{"compound": "HCHO(a) → CH2(a) + O(a) on the Si-terminated (110) face of Mo5Si3", "method": "harmonic transition-state theory on RPBE//rev-vdW-DF2", "log10 of the forward rate constant in s⁻¹ (200 °C)": 3.3, "log10 of the forward rate constant in s⁻¹ (300 °C)": 5.1, "log10 of the forward rate constant in s⁻¹ (400 °C)": 6.4, "log10 of the backward rate constant in s⁻¹ (300 °C, per site at unit coverages)": -5.7, "log10 of the reaction probability per collision from the gas (300 °C)": -4.2}
{"compound": "wurtzite GaN", "system": "pair made of a F interstitial defect and a Li-on-Ga substitution (F_{i}–Li_{Ga}), in its lowest form at each charge", "method": "r2SCAN meta-GGA", "remark": "not checked against measurements", "relaxation volume (charge -1, Fermi level at the valence band top) [Å³]": 8.8, "relaxation volume (charge -1, Fermi level at the conduction band bottom) [Å³]": 3.0, "slope of the formation energy with tensile biaxial strain in the (001) plane (charge -1, Fermi level at the valence band top) [meV/%]": -50, "slope of the formation energy with tensile strain under uniaxial stress along [100] (charge -1, Fermi level at the valence band top, minimum over orientations) [meV/%]": -23, "slope of the formation energy with tensile strain under uniaxial stress along [100] (charge -1, Fermi level at the valence band top, maximum over orientations) [meV/%]": -5}